First-principles data

We ran PET-OMat-S (machine-learned potential) on tetragonal GeInSbTe4 (I-4m2, tetragonal) and found that its lowest optical phonon at the zone centre (negative if imaginary) is -115.1 cm⁻¹. We ran PBE on cubic CdHgPtGd (F-43m, cubic) and found that its lowest optical phonon at the zone centre (negative if imaginary) is 52.28 cm⁻¹. We ran LDA on Al5InSb6 (P31m) (+1% biaxial strain in the (0001) plane) and found that its lowest optical phonon at the zone centre (negative if imaginary) is 41.16 cm⁻¹. When Ga2Al2AsSb3 (R3m) is calculated with LDA, the lowest optical phonon at the zone centre (negative if imaginary) is 38.04 cm⁻¹. When 1T-nickel ditelluride ((0001) in-plane biaxial strain of +2%) is calculated with r2SCAN+rVV10, the lowest optical phonon at the zone centre (negative if imaginary) is 71.99 cm⁻¹. We ran SevenNet-l3i5 (machine-learned potential) on orthorhombic ordered LiHgSnSb1.5As0.5 (Fmm2, orthorhombic) and found that its lowest optical phonon at the zone centre (negative if imaginary) is -38.35 cm⁻¹. When matlockite-type BaFI (P4/nmm, tetragonal) is calculated with optB88-vdW, the lowest optical phonon at the zone centre (negative if imaginary) is 68.00 cm⁻¹. We ran PBE on orthorhombic LiH2OCl (Cmcm, orthorhombic) and found that its lowest optical phonon at the zone centre (negative if imaginary) is 89.99 cm⁻¹. When sulvanite Cu3VS4 (P-43m) is calculated with MACE-MPA-0+D3(BJ) (machine-learned potential), the lowest optical phonon at the zone centre (negative if imaginary) is 94.32 cm⁻¹. When hexagonal ReTiSi (P-62m, hexagonal) (+1% strain applied along the [0001] axis) is calculated with PBE, the lowest optical phonon at the zone centre (negative if imaginary) is 141.7 cm⁻¹. We ran rVV10 on hexagonal Ga2NP (P-6m2, hexagonal) (fixed Al2NP cell) and found that its lowest optical phonon at the zone centre (negative if imaginary) is -227.6 cm⁻¹. We ran PET-OMAD-S (machine-learned potential) on orthorhombic Ge5Si (Imm2, orthorhombic) ((001) in-plane biaxial strain of +1.5%) and found that its lowest optical phonon at the zone centre (negative if imaginary) is 78.52 cm⁻¹. We ran AM05 on fluorite-type CoSi2 (Fm-3m) and found that its lowest optical phonon at the zone centre (negative if imaginary) is 353.7 cm⁻¹. We ran PBEsol on cubic strontium hafnate (Pm-3m, cubic) (remark: doubtful) and found that its lowest optical phonon at the zone centre (negative if imaginary) is -32.94 cm⁻¹. When rhombohedral ordered In0.5Al0.5As0.5Sb0.5 (R3m, rhombohedral) is calculated with PBEsol, the lowest optical phonon at the zone centre (negative if imaginary) is 43.79 cm⁻¹. We ran PET-OMat-S (machine-learned potential) on hexagonal SnAlAu2 (P-6m2, hexagonal) (-0.75% strain applied along the [0001] axis) and found that its lowest optical phonon at the zone centre (negative if imaginary) is 38.02 cm⁻¹. We ran PBE on gallium antimonide (GaSb) (+1.6% uniaxial deformation along [001], cell otherwise fixed) and found that its lowest optical phonon at the zone centre (negative if imaginary) is 208.9 cm⁻¹. We ran PBEsol on rocksalt scandium nitride (Fm-3m, cubic) ((001) in-plane biaxial strain of +1.5%) and found that its lowest optical phonon at the zone centre (negative if imaginary) is 255.0 cm⁻¹. We ran PBEsol on tetragonal TaHf2ScO8 (I-4, tetragonal) ((001) in-plane biaxial strain of +3%) and found that its lowest optical phonon at the zone centre (negative if imaginary) is 56.92 cm⁻¹, its mean electronic relative permittivity is 5.345, its long-wavelength refractive index (mean over directions) is 2.312 and its birefringence (extraordinary less ordinary index) is -0.135. We ran GFN1-xTB (tight binding) on Ti4MoC5 (R-3m) and found that its lowest optical phonon at the zone centre (negative if imaginary) is 89.42 cm⁻¹. When ScSbO4 (Cmmm) (+3.6% shear strain between [001] and [010]) is calculated with PBE, the lowest optical phonon at the zone centre (negative if imaginary) is 118.8 cm⁻¹ and the mean electronic relative permittivity is 4.580. We ran SevenNet-0 (machine-learned potential) on trigonal NiPtFe2 (P3m1, trigonal) and found that its lowest optical phonon at the zone centre (negative if imaginary) is 59.79 cm⁻¹. When a two-dimensional crystal of molybdenum ditelluride (MoTe2) is calculated with r2SCAN, the lowest optical phonon at the zone centre (negative if imaginary) is 117.5 cm⁻¹. We ran PBEsol on cubic CsPbBr3 (Pm-3m) (+2% uniaxial strain along [110]) and found that its lowest optical phonon at the zone centre (negative if imaginary) is -25.26 cm⁻¹. When GaAl (R-3m) (-3% biaxial strain in the (0001) plane, other dimensions held) is calculated with PET-OMAD-S (machine-learned potential), the lowest optical phonon at the zone centre (negative if imaginary) is 102.1 cm⁻¹. We ran PBE on NiZrGe half-Heusler and found that its lowest optical phonon at the zone centre (negative if imaginary) is 208.7 cm⁻¹. We ran MACE-MPA-0+D3(BJ) (machine-learned potential) on trigonal Mg2AsCl (P3m1, trigonal) ((0001) in-plane biaxial strain of -1.2%) and found that its lowest optical phonon at the zone centre (negative if imaginary) is 83.89 cm⁻¹. We ran PBE on tetragonal MnCaF4 (I4/mcm, tetragonal) ((001) in-plane biaxial strain of +2.4%) and found that its lowest optical phonon at the zone centre (negative if imaginary) is -73.06 cm⁻¹. When zinc selenide (ZnSe) ((001) in-plane biaxial strain of +1.5%) is calculated with Stillinger-Weber (force field), the lowest optical phonon at the zone centre (negative if imaginary) is 331.8 cm⁻¹. We ran CHGNet 0.3.0 (machine-learned potential) on BN (F-43m) (+3% uniaxial strain along [111]) and found that its lowest optical phonon at the zone centre (negative if imaginary) is 723.7 cm⁻¹. When orthorhombic VHfSi2 (Pmmm, orthorhombic) is calculated with PBE, the lowest optical phonon at the zone centre (negative if imaginary) is -84.96 cm⁻¹. We ran GFN1-xTB (tight binding) on titanium nitride (TiN) ((001) in-plane biaxial strain of +0.75%) and found that its lowest optical phonon at the zone centre (negative if imaginary) is 263.9 cm⁻¹.